First-principles data

## La₄Cu₃Ag in Pmm2, No. 25
r²SCAN results
mean Bader atomic volume of lanthanum: 26.7 Å3
mean Bader atomic volume of copper: 24.1 Å3
mean Bader atomic volume of silver: 28.5 Å3

## Ba₂Fe₂OSe₂F₂ in I4/mmm, No. 139
r²SCAN results
mean Bader atomic volume of barium: 23.8 Å3
mean Bader atomic volume of iron: 11.2 Å3
mean Bader atomic volume of oxygen: 13.2 Å3
mean Bader atomic volume of selenium: 29.9 Å3
mean Bader atomic volume of fluorine: 14.5 Å3

## C₂₈H₂₂Cl₂N₂ in P-1, No. 2
r2SCAN+rVV10 results
mean Bader atomic volume of carbon: 10.5 Å3
mean Bader atomic volume of hydrogen: 5.6 Å3
mean Bader atomic volume of nitrogen: 13.4 Å3
mean Bader atomic volume of chlorine: 37.2 Å3

## VFe₂Ir₅ in Fmm2, No. 42
r²SCAN results
mean Bader atomic volume of vanadium: 8.7 Å3
mean Bader atomic volume of iron: 9.6 Å3
mean Bader atomic volume of iridium: 16.1 Å3

## KCuHfTe₂S in Cmcm, No. 63
r2SCAN+rVV10 results
mean Bader atomic volume of potassium: 20.5 Å3
mean Bader atomic volume of copper: 13.7 Å3
mean Bader atomic volume of hafnium: 14.0 Å3
mean Bader atomic volume of tellurium: 39.3 Å3
mean Bader atomic volume of sulfur: 25.9 Å3

## C8H18Cd2Cl4N2O6 in P21/c
r2SCAN+rVV10 results
mean Bader atomic volume of nitrogen: 8.5 Å3
mean Bader atomic volume of hydrogen: 4.4 Å3
mean Bader atomic volume of cadmium: 15.1 Å3
mean Bader atomic volume of carbon: 7.2 Å3
mean Bader atomic volume of oxygen: 16.3 Å3
mean Bader atomic volume of chlorine: 31.0 Å3

## YRhIn5 in P4/mmm
r²SCAN results
mean Bader atomic volume of yttrium: 16.9 Å3
mean Bader atomic volume of rhodium: 21.4 Å3
mean Bader atomic volume of indium: 24.3 Å3

## La₄ON₃ in Pm-3m, No. 221
r²SCAN results
mean Bader atomic volume of lanthanum: 20.2 Å3
mean Bader atomic volume of oxygen: 14.4 Å3
mean Bader atomic volume of nitrogen: 16.8 Å3

## monoclinic Co₄Al₁₃ in C2/m, No. 12
r²SCAN results
mean Bader atomic volume of cobalt: 30.5 Å3
mean Bader atomic volume of aluminum: 8.9 Å3

## Y₆AgGa₂ in Immm, No. 71
r²SCAN results
mean Bader atomic volume of yttrium: 22.6 Å3
mean Bader atomic volume of silver: 43.8 Å3
mean Bader atomic volume of gallium: 32.2 Å3

## HfTi₅Pt₆ in Cmmm, No. 65
r²SCAN results
mean Bader atomic volume of hafnium: 12.6 Å3
mean Bader atomic volume of titanium: 9.9 Å3
mean Bader atomic volume of platinum: 21.2 Å3

## La₅Cu₃ in P4/mmm, No. 123
r²SCAN results
mean Bader atomic volume of lanthanum: 28.9 Å3
mean Bader atomic volume of copper: 25.9 Å3

## Rb₂As₃ in Fmmm, No. 69
r2SCAN+rVV10 results
mean Bader atomic volume of rubidium: 30.1 Å3
mean Bader atomic volume of arsenic: 37.1 Å3

## Cu2FeGaO4 in P-3m1
r2SCAN+U results
mean Bader atomic volume of copper: 14.4 Å3
mean Bader atomic volume of iron: 7.5 Å3
mean Bader atomic volume of gallium: 7.1 Å3
mean Bader atomic volume of oxygen: 11.4 Å3

## Ba₅Ga₅Pb in P-6m2, No. 187
r²SCAN results
mean Bader atomic volume of barium: 30.5 Å3
mean Bader atomic volume of gallium: 26.5 Å3
mean Bader atomic volume of lead: 59.8 Å3

## LiIn₂VCl₅ in Cmc2₁, No. 36
r2SCAN+U+rVV10 results
mean Bader atomic volume of lithium: 3.5 Å3
mean Bader atomic volume of indium: 28.6 Å3
mean Bader atomic volume of vanadium: 11.7 Å3
mean Bader atomic volume of chlorine: 30.2 Å3

## Nb₂PdCu in P4/mmm, No. 123
r²SCAN results
mean Bader atomic volume of niobium: 14.8 Å3
mean Bader atomic volume of palladium: 18.4 Å3
mean Bader atomic volume of copper: 13.9 Å3

## Pa6BCl15 in Im-3m
r2SCAN+rVV10 results
mean Bader atomic volume of protactinium: 21.2 Å3
mean Bader atomic volume of boron: 16.8 Å3
mean Bader atomic volume of chlorine: 31.2 Å3

## RbMgRhF₆ in Imma, No. 74
r²SCAN results
mean Bader atomic volume of rubidium: 29.4 Å3
mean Bader atomic volume of magnesium: 4.4 Å3
mean Bader atomic volume of rhodium: 12.1 Å3
mean Bader atomic volume of fluorine: 14.7 Å3

## CaSbTe₂F in P4/nmm, No. 129
r2SCAN+rVV10 results
mean Bader atomic volume of calcium: 13.4 Å3
mean Bader atomic volume of antimony: 25.7 Å3
mean Bader atomic volume of tellurium: 40.1 Å3
mean Bader atomic volume of fluorine: 13.9 Å3

## DyAl3C3 in P63/mmc
r²SCAN results
mean Bader atomic volume of dysprosium: 14.0 Å3
mean Bader atomic volume of aluminum: 4.5 Å3
mean Bader atomic volume of carbon: 20.0 Å3

## Y₃Ga₄Ge₂ in C2/m, No. 12
r²SCAN results
mean Bader atomic volume of yttrium: 16.7 Å3
mean Bader atomic volume of gallium: 21.6 Å3
mean Bader atomic volume of germanium: 25.2 Å3

## Sr₈Ni in Fm-3m, No. 225
r²SCAN results
mean Bader atomic volume of strontium: 48.6 Å3
mean Bader atomic volume of nickel: 61.9 Å3

## Cu₆ZnGa₂ in C2/m, No. 12
r²SCAN results
mean Bader atomic volume of copper: 12.1 Å3
mean Bader atomic volume of zinc: 11.9 Å3
mean Bader atomic volume of gallium: 13.1 Å3

## La₆Ge₂Se₃S in C2/m, No. 12
r2SCAN+rVV10 results
mean Bader atomic volume of lanthanum: 23.5 Å3
mean Bader atomic volume of germanium: 35.5 Å3
mean Bader atomic volume of selenium: 34.0 Å3
mean Bader atomic volume of sulfur: 30.1 Å3

## Sr₃Pd₄Zn₂ in C2/m, No. 12
r²SCAN results
mean Bader atomic volume of strontium: 19.2 Å3
mean Bader atomic volume of palladium: 27.6 Å3
mean Bader atomic volume of zinc: 18.6 Å3

## MgFeGa in P4/nmm, No. 129
r²SCAN results
mean Bader atomic volume of magnesium: 6.5 Å3
mean Bader atomic volume of iron: 15.2 Å3
mean Bader atomic volume of gallium: 26.4 Å3

## VTe₄At in P-1, No. 2
r2SCAN+rVV10 results
mean Bader atomic volume of vanadium: 11.0 Å3
mean Bader atomic volume of tellurium: 35.6 Å3
mean Bader atomic volume of astatine: 46.4 Å3

## La₃Pt₄In₄ in Immm, No. 71
r²SCAN results
mean Bader atomic volume of lanthanum: 21.9 Å3
mean Bader atomic volume of platinum: 27.6 Å3
mean Bader atomic volume of indium: 20.2 Å3

## Ho₂Te₅ in Cmcm, No. 63
r2SCAN+rVV10 results
mean Bader atomic volume of holmium: 17.0 Å3
mean Bader atomic volume of tellurium: 33.9 Å3

## Mg3MoO6 in R-3
r²SCAN results
mean Bader atomic volume of magnesium: 4.8 Å3
mean Bader atomic volume of molybdenum: 8.2 Å3
mean Bader atomic volume of oxygen: 14.3 Å3

## Li₂FeV(PO₄)₂F₂ in P-1, No. 2
r2SCAN+U results
mean Bader atomic volume of lithium: 3.2 Å3
mean Bader atomic volume of iron: 7.3 Å3
mean Bader atomic volume of vanadium: 7.8 Å3
mean Bader atomic volume of phosphorus: 2.8 Å3
mean Bader atomic volume of oxygen: 15.1 Å3
mean Bader atomic volume of fluorine: 13.1 Å3